{"compound": "monoclinic HfO2", "space_group": "P21/c", "system": "C on O's site, on the O site with 3 Hf neighbours at a mean 2.08 Å, net spin 1 μB at charge +5 and 0 μB at charge +4", "method": "r2SCAN meta-GGA", "remark": "it has rearranged away from the named sites; one charge is never the lowest (negative U); such values missed their lab check", "structural relaxation energy of the q = +4 state from the atomic positions of the q = +5 state [eV]": 2.90}
{"compound": "diamond cubic Si", "system": "interstitial carbon atom complexed with an interstitial hydrogen atom, μ_tot(q = +1) = 0 μB, μ_tot(q = 0) = 1 μB", "method": "DD-r2SCAN", "remark": "such values missed their lab check", "structural relaxation energy of the q = +1 state from the atomic positions of the q = 0 state [eV]": 0.19, "Huang–Rhys factor S for relaxation in charge state +1 from the geometry of charge state 0": 8.8, "effective phonon energy at charge +1, +1/0 configuration coordinate [meV]": 21, "structural relaxation energy of the q = 0 state from the atomic positions of the q = +1 state [eV]": 0.09, "Huang–Rhys factor S for relaxation in charge state 0 from the geometry of charge state +1": 4.3, "effective phonon energy at charge 0, +1/0 configuration coordinate [meV]": 20}
{"compound": "beta-Si3N4", "space_group": "P63/m", "system": "silicon self-interstitial, net spin moment: 1 μB for charge -3, 0 μB for charge -4, metastable defect configuration for charge -4", "method": "DD-r2SCAN", "remark": "an unsure charge correction; such values missed their lab check", "structural relaxation energy of the q = -3 state from the atomic positions of the q = -4 state [eV]": 0.66, "Huang–Rhys factor S for relaxation in charge state -3 from the geometry of charge state -4": 8.5, "effective phonon energy at charge -3, -3/-4 configuration coordinate [meV]": 65, "structural relaxation energy of the q = -4 state from the atomic positions of the q = -3 state [eV]": 0.64, "Huang–Rhys factor S for relaxation in charge state -4 from the geometry of charge state -3": 8.3, "effective phonon energy at charge -4, -3/-4 configuration coordinate [meV]": 65}
{"compound": "wurtzite GaN", "system": "potassium incorporated on the gallium sublattice, μ_tot(q = +2) = 0 μB, μ_tot(q = +1) = 1 μB", "method": "DD-r2SCAN", "remark": "the spin is unsure; may be a broken-symmetry spin state; such values missed their lab check", "structural relaxation energy of the q = +2 state from the atomic positions of the q = +1 state [eV]": 0.68, "Huang–Rhys factor S for relaxation in charge state +2 from the geometry of charge state +1": 20, "effective phonon energy at charge +2, +2/+1 configuration coordinate [meV]": 29, "structural relaxation energy of the q = +1 state from the atomic positions of the q = +2 state [eV]": 0.67, "Huang–Rhys factor S for relaxation in charge state +1 from the geometry of charge state +2": 19, "effective phonon energy at charge +1, +2/+1 configuration coordinate [meV]": 30}
{"compound": "ZnGaInO4", "space_group": "P2/m", "system": "sulfur incorporated on the oxygen sublattice, ordered-cation model, O site with local environment In×3, Zn×1, mean 2.12 Å, N↑ − N↓ equivalent to 0 μB at q = +4 and 1 μB at q = +3", "method": "HISS", "remark": "it has rearranged away from the named sites; one charge is never the lowest (negative U); an unsure charge correction; from an extrapolated curve; such values missed their lab check", "structural relaxation energy of the q = +3 state from the atomic positions of the q = +4 state [eV]": 2.26, "Huang–Rhys factor S for relaxation in charge state +3 from the geometry of charge state +4": 95}
{"compound": "corundum (Al2O3)", "system": "aluminum-site vacancy, μ_tot(q = 0) = 3 μB, μ_tot(q = -1) = 2 μB", "method": "DD-r2SCAN", "remark": "the spin is unsure; such values missed their lab check", "structural relaxation energy of the q = 0 state from the atomic positions of the q = -1 state [eV]": 1.57, "Huang–Rhys factor S for relaxation in charge state 0 from the geometry of charge state -1": 22, "effective phonon energy at charge 0, 0/-1 configuration coordinate [meV]": 64, "structural relaxation energy of the q = -1 state from the atomic positions of the q = 0 state [eV]": 1.52, "Huang–Rhys factor S for relaxation in charge state -1 from the geometry of charge state 0": 21, "effective phonon energy at charge -1, 0/-1 configuration coordinate [meV]": 66}
{"compound": "4H-SiC", "system": "fluorine incorporated on the carbon sublattice, hexagonal C site, spin moment 1 μB in charge state 0 and 0 μB in charge state -1, metastable in charge state 0", "method": "HISS", "remark": "such values missed their lab check", "structural relaxation energy of the q = 0 state from the atomic positions of the q = -1 state [eV]": 0.61, "Huang–Rhys factor S for relaxation in charge state 0 from the geometry of charge state -1": 10, "effective phonon energy at charge 0, 0/-1 configuration coordinate [meV]": 55, "structural relaxation energy of the q = -1 state from the atomic positions of the q = 0 state [eV]": 0.47, "Huang–Rhys factor S for relaxation in charge state -1 from the geometry of charge state 0": 7.2, "effective phonon energy at charge -1, 0/-1 configuration coordinate [meV]": 58}
{"compound": "quartz (SiO2)", "space_group": "P3221", "system": "palladium incorporated on the silicon sublattice, μ_tot(q = -2) = 0 μB, μ_tot(q = -3) = 1 μB", "method": "HSE06 hybrid DFT", "remark": "a lower electronic state was found; an unsure charge correction; a lower state was found; such values missed their lab check", "structural relaxation energy of the q = -2 state from the atomic positions of the q = -3 state [eV]": 2.74, "structural relaxation energy of the q = -3 state from the atomic positions of the q = -2 state [eV]": 1.63}
{"compound": "monoclinic Ga2O3", "system": "nitrogen incorporated on the oxygen sublattice, O site with 3 Ga ligands, mean bond length 1.87 Å, net spin moment 0 μB when the charge is +1 and 1 μB when it is 0", "method": "HISS", "remark": "a lower electronic state was found; such values missed their lab check", "structural relaxation energy of the q = +1 state from the atomic positions of the q = 0 state [eV]": 2.68}
{"compound": "w-AlN", "system": "yttrium incorporated on the aluminum sublattice complexed with an aluminum-site vacancy, net spin moment: 1 μB for charge -2, 0 μB for charge -3, metastable defect configuration for charge -3", "method": "DD-r2SCAN", "remark": "such values missed their lab check", "structural relaxation energy of the q = -2 state from the atomic positions of the q = -3 state [eV]": 1.27, "Huang–Rhys factor S for relaxation in charge state -2 from the geometry of charge state -3": 23, "effective phonon energy at charge -2, -2/-3 configuration coordinate [meV]": 50, "structural relaxation energy of the q = -3 state from the atomic positions of the q = -2 state [eV]": 1.00, "Huang–Rhys factor S for relaxation in charge state -3 from the geometry of charge state -2": 21, "effective phonon energy at charge -3, -2/-3 configuration coordinate [meV]": 41}
{"compound": "monoclinic ZrO2", "system": "oxygen-site vacancy, O site with 4 Zr ligands, mean bond length 2.21 Å, net spin moment 0 μB when the charge is 0 and 1 μB when it is -1", "method": "HISS", "remark": "from an extrapolated curve; such values missed their lab check", "structural relaxation energy of the q = -1 state from the atomic positions of the q = 0 state [eV]": 0.69, "Huang–Rhys factor S for relaxation in charge state -1 from the geometry of charge state 0": 14}